Simulation summary

Formula & Symmetry & Case & Functional & Result & observed \\
\hline
GaCo$_3$(0001) surface & P6$_3$/mmc & 8.1 Å slab & DFT (r2SCAN) & density of states within about 0.2 eV of the Fermi energy 0.828 states/eV per atom; spin polarization P close to the Fermi level -56.50 %; largest local spin magnetic moment μ$_{spin}$ 1.811 Bohr magnetons & - \\
4H-SnS2 & P63mc & sheet, 3 layers & PBE+D3(BJ) & electron affinity χ 5.33 eV & SnS2 (P-3m1): electron affinity 4.2 eV \\